Formula  Theory  Remark  Activation barrier relative to the adsorbed reactant [eV]  Saddle-point energy with respect to the gaseous reactant [eV]
BH₂Cl(ads) → BH₂(ads) + Cl(ads) on the Mo(111) surface  rev-vdW-DF2  this method missed its lab check  0.02  -2.54
C₂H₂* dissociation to 2 CH* on Ru(10-15)  RPBE//rev-vdW-DF2  -  1.04  -1.41